formula & space group & system & functional & calculated band gap [eV] \\
\hline
(100)-oriented Y4Ru3Ni surface & I4/mmm, tetragonal & slab thickness = 7.1 Å & HSE06 & 0.00 \\
NaAgZnCdIn2S6 & Pm, monoclinic & - & r2SCAN0 & 2.53 \\
(110)-oriented FeCoPt4Ni4 surface & P4mm, tetragonal & slab thickness = 3.8 Å & HSE06 & 0.00 \\
Sc4ZrAg5 & P4/mmm, tetragonal & - & SCAN+rVV10 & 0.00 \\
RhZn2Al6 & P-62m, hexagonal & - & HSE06 & 0.00 \\
(110)-oriented Zn2CdS3 surface & Cmc21, orthorhombic & slab thickness = 11.7 Å & HSE06@PBE & 3.18 \\
Cs2Ga2As2O & C2/m, monoclinic & - & HSE06 & 1.66 \\
RbGaP & C2/m & - & r2SCAN+SOC & 0.77 \\
Ta10Nb & C2/m & - & PBEsol & 0.00 \\
HfTaSi & I4/mmm & - & HSE06 & 0.00 \\
Cs2SiH6 & P-3m1, trigonal & - & HISS+SOC & 3.64 \\
Cs2PdHgCl6 & I4/mmm & (100) surface, 14.8 Å film & HSE06 & 2.77 \\
W2Se3Te & P2/m, monoclinic & two-dimensional crystal, 1-layer slab & sX-LDA & 1.63 \\
(110)-oriented TaMnFeSn surface & F-43m, cubic & slab thickness = 8.6 Å & HSE06 & 0.00 \\
PtNi2Ga & I-4m2 & (100) surface, 7.5 Å film & HSE06 & 0.00 \\
(010)-oriented HgZn4S3Te2 surface & Cm, monoclinic & slab thickness = 4.1 Å & HSE06 & 3.16 \\